Computed values

PaUO5 (Ima2) | r2SCAN+rVV10 | mean Li half-cell voltage on discharge to 0.05 V 0.44 V | capacity for lithium uptake on discharge to 0.05 V 488 mAh/g | volume expansion on discharge to 0.05 V vs. Li metal 66 %
scheelite-type lead molybdate, metal: Li, role: anode | r2SCAN+rVV10 | mean Li half-cell voltage on discharge to 0.05 V 1.17 V | capacity for lithium uptake on discharge to 0.05 V 858 mAh/g | volume expansion on discharge to 0.05 V vs. Li metal 129 %
U2TiO6 (C2/c) | r²SCAN | mean Li half-cell voltage on discharge to 0.05 V 0.33 V | capacity for lithium uptake on discharge to 0.05 V 519 mAh/g | volume expansion on discharge to 0.05 V vs. Li metal 74 %
MnSc4S5 (I4/m) | r2SCAN+rVV10 | mean Li half-cell voltage on discharge to 0.05 V 0.27 V | capacity for lithium uptake on discharge to 0.05 V 678 mAh/g | volume expansion on discharge to 0.05 V vs. Li metal 95 %
UZrO5 (C2/c) | r2SCAN+rVV10 | mean Li half-cell voltage on discharge to 0.05 V 0.88 V | capacity for lithium uptake on discharge to 0.05 V 431 mAh/g | volume expansion on discharge to 0.05 V vs. Li metal 31 %
ScThS3 (Cmcm), metal: Li, role: anode | r²SCAN | mean Li half-cell voltage on discharge to 0.05 V 0.38 V | capacity for lithium uptake on discharge to 0.05 V 431 mAh/g | volume expansion on discharge to 0.05 V vs. Li metal 81 %